Simulation summary

Q: What does PBE give for the (010) surface of InAlGa2P4 (space group Cm) (4.0 Å film)?
A: The ionization energy is 5.75 eV.

Task: estimate the PBE+D3 result for In2SeS (space group P-3m1).
Answer: orientationally averaged effective hole mass (harmonic average) 0.188 m_0

Task: estimate the HSEsol result for AlSc4N5(0 1 0) surface (space group Immm) (6.6 Å thick film).
Answer: calculated energy band gap 1.49 eV

Task: estimate the PBE+D3(BJ) result for a 2D sheet of Sb2Te3 (space group Pnma) (2-layer).
Answer: cleaving energy 0.55 J m⁻²